BiSbTe3 (P2/m), 2D slab, 1L; optB88-vdW; calculated energy band gap 0.9 eV
CaMg (Cmmm); MACE-MPA-0 (machine-learned potential); cell volume per atom 31 Å³ per atom
RuNiSi4 (P4/mmm), (101) surface plane, d_slab = 6.4 Å; PET-OMat-S (machine-learned potential); surface energy per unit area 1.1 J/m^2
ordered Sn0.25Si0.25Ge0.5 (Pm), silicon-site bismuth (Bi(Si)) (site 1 of 3), 1 in every 6 substituted; PET-OMAD-S (machine-learned potential); substitutional energy 0.8 eV
Fe3W (Fm-3m); MACE-MPA-0 (machine-learned potential); polycrystalline shear wave velocity 2.561 km/s; Debye temperature from elastic constants 369.6 K
NaLiTaNbO6 (R3); HSE06@PBE; calculated energy band gap 5.1 eV
rock-salt TiN (Fm-3m), neutral N vacancy, 32-atom cell; GGA-PBEsol; density of electronic states g(E) within roughly 0.4 eV on either side of the Fermi level 0.410 states/eV per atom
half-Heusler LuNiSb, nickel-site gold (Au(Ni)), 1 in every 8 substituted; GGA-PBEsol; lattice constant a 6.233 Å; doped-site bond distance d_avg, averaged over the 8 nearest neighbours 2.799 Å; change in cell volume per atom 2.433 %
ScYSi2O7 (C2), neutral silicon vacancy (V(Si)), cell size N_atoms = 33; r²SCAN; average displacement of first-nearest-neighbor atoms away from the defect site 0.220 Å; max. displacement of host atoms 0.701 Å
InLiO (P4/mmm), neutral oxygen vacancy (V(O)), cell size N_atoms = 24; revTPSS; density of electronic states g(E) within roughly 0.4 eV on either side of the Fermi level 0.173 states/eV per atom
Sc2Au2SnGe (P-4m2), scandium-site zirconium (Zr(Sc)) (site 2 of 2), 1 in every 8 substituted; r²SCAN (remark: doubtful); net spin magnetization integrated over the cell 0.281 Bohr magnetons; largest single-site spin moment (m_max) 0.023 Bohr magnetons
HfZrC2 (P4/mmm), neutral Zr vacancy, 32-atom cell; GGA-PBE; density of electronic states g(E) within roughly 0.4 eV on either side of the Fermi level 0.245 states/eV per atom
B3Al4NAs6 (Cm), Si substituting for B (site 1 of 3), 1 in 9; AM05; calculated gap between the highest occupied and lowest unoccupied levels 0.000 eV
AlNb2 (P63/mmc); GGA-PBE (remark: doubtful: it includes the strain energy of another functional's geometry); enthalpy of formation -0.2 eV per atom
Ga6P5As (C2); GGA-PBE; lattice constant a 12.39 Å; lattice parameter b 5.539 Å; cell length c 7.845 Å; mass density 4.213 g/cm3; average nearest-neighbor distance 2.390 Å; ∠(a, c) of the conventional cell 108.4 °
In3PAsSb (P3m1); GGA-PBEsol; lattice constant a 4.358 Å; cell length c 21.39 Å